Computed values

| formula | system | functional | remark | result |
|---|---|---|---|---|
| α-cristobalite SiO2(101) with 4.9 Q³ silanols/nm² | C atom (in C10H28GeO2SbSi2; bonded to 3 H and C; one of 2 alike) of the adsorbed product of the step O-Ge(OEt)3* + Sb(SiMe3)3 → O-Ge(OEt)2(Sb(SiMe3)2)* + SiMe3(OEt) (earlier: Ge(OEt)4 binds at O-H and loses OEt as EtOH), θ = 0.61 nm⁻² | PBEsol ΔSCF on r2SCAN+rVV10 geometries | not checked against measurements; the product may have lower forms; less sure, as electrons probably drifted into a level that the hole pulls down | core-level C 1s binding-energy shift (relative to C bonded to 3 H and C in gaseous Ge(OEt)4) -0.12 eV |
| hydroxylated monoclinic HfO2(-111), with 2.3 terminal OH and 2.3 bridging OH per nm² | C atom (bonded to H, 2 C and Ru; one of 5 alike) of intact adsorbed (2,4-dimethylpentadienyl)(ethylcyclopentadienyl)ruthenium, coverage 0.76 per nm² | r2SCAN ΔSCF on r2SCAN+rVV10 geometries | not checked against measurements | core-level C 1s binding-energy shift (relative to C bonded to H, 2 C and Ru in gaseous Ru(EtCp)(dmpd), a mean over 5 such atoms) 0.00 eV; initial-state part of the C 1s shift (relative to C bonded to H, 2 C and Ru in gaseous Ru(EtCp)(dmpd), a mean over 5 such atoms) 0.76 eV; final-state (screening) part of the C 1s shift (relative to C bonded to H, 2 C and Ru in gaseous Ru(EtCp)(dmpd), a mean over 5 such atoms) -0.76 eV |